zinc-blende CdTe [F-43m]; HSE06; diagonal element of the isotropic on-site force-constant matrix of Cd 4.5 eV/Å²
zinc-blende InP [F-43m, No. 216], Cd substitutional on In, charge state -1; PBEsol; diagonal element of the isotropic on-site force-constant matrix of Cd 6.2 eV/Å²
ZnTe [F-43m], Cd on Zn's site, neutral; HSE06 (remark: a lower structure may have been missed; this charge state may not be the stable one); diagonal element of the isotropic on-site force-constant matrix of Cd 5.4 eV/Å²
alpha-Al2O3, Cd substitutional on Al, charge state -1; r2SCAN; Cd self-force constant along the softest principal axis 12.0 eV/Å²; middle eigenvalue of the on-site force-constant matrix of Cd 25.4 eV/Å²; on-site force constant of Cd along the stiffest direction 25.4 eV/Å²